DFT (r2SCAN) predicts that the (112) surface of BeAl2C2 (space group I-42d) (remark: may be polar) has a γ_surf of 2.38 J/m^2.
DFT (r2SCAN) gives the (100) surface of NbNi4IrCuTe2 (space group C2/m) (no spin) a γ_surf of 0.24 J/m^2.
r2SCAN+U+rVV10 gives a (10-17) slab of TlFe(CO3)(SeO3) (space group R3) a γ_surf of 0.41 J/m^2.
DFT (r2SCAN) predicts that a (110) slab of zinc germanium dinitride (ZnGeN2) (space group Pca21) has a γ_surf of 1.84 J/m^2.
DFT (r2SCAN) gives a (10-12) slab of SmPt4B (space group P6/mmm) a γ_surf of 1.63 J/m^2.
DFT (r2SCAN) predicts that the (110) surface of Y8AuIn7O24 (space group P-1) has a γ_surf of 1.22 J/m^2.
r2SCAN+U predicts that a (010) slab of NbV7F16 (space group Immm) has a γ_surf of 0.78 J/m^2.
r2SCAN+rVV10 predicts that a (001) slab of CdIn2Zr2S8 (space group Imm2) has a γ_surf of 0.42 J/m^2.
DFT (r2SCAN) gives a (013) slab of Li6Zn3Ga2WS12 (space group P222) (remark: perhaps lowered by a distortion) a γ_surf of 0.46 J/m^2.
DFT (r2SCAN) predicts that a (011) slab of Li13Zn11N12 (space group Pmm2) has a γ_surf of 1.08 J/m^2.
DFT (r2SCAN) gives a (100) slab of Hf7WO16 (space group P1) (remark: may be polar) a γ_surf of 1.47 J/m^2.
DFT (r2SCAN) gives a (112) slab of Fe3Ni (space group Cmmm) a γ_surf of 2.40 J/m^2.
r2SCAN+rVV10 gives a (11-20) slab of ThZr2 (space group P6/mmm) a γ_surf of 1.65 J/m^2.
r2SCAN+rVV10 gives a (021) slab of Pb2PtSn3O12 (space group Cmmm) a γ_surf of 1.63 J/m^2.
DFT (r2SCAN) gives the (101) surface of PrRu2B2 (space group Fddd) a γ_surf of 1.88 J/m^2.
DFT-PBEsol gives the (100) surface of antiperovskite La3InN (space group Pm-3m) a γ_surf of 0.92 J/m^2.
r2SCAN+rVV10 gives a (112) slab of LaCuAs2 (space group P4/nmm) a γ_surf of 1.05 J/m^2.
DFT (r2SCAN) gives the (20-1) surface of RbSr3Cu11CoO16 (space group C2/m) (remark: may be polar) a γ_surf of 0.65 J/m^2.
DFT (r2SCAN) predicts that a (211) slab of ruthenium monoarsenide (RuAs) (space group Pm-3m) has a γ_surf of 0.01 J/m^2.
DFT (r2SCAN) gives the (001) surface of Zr4Au2C3 (space group P4/mmm) a γ_surf of 0.94 J/m^2.
DFT (r2SCAN) gives a (021) slab of NaAg2Mg2Ga3S8 (space group P2) a γ_surf of 0.46 J/m^2.
DFT (r2SCAN) predicts that the (11-21) surface of Ta12C7 (space group P31m) has a γ_surf of 2.88 J/m^2.
DFT (r2SCAN) gives the (110) surface of Zn23Be8SnTe32 (space group P-42m) a γ_surf of 0.27 J/m^2.
DFT (r2SCAN) gives a (0001) slab of Al2Mo3N6 (space group P6322) (remark: may be polar) a γ_surf of 2.50 J/m^2.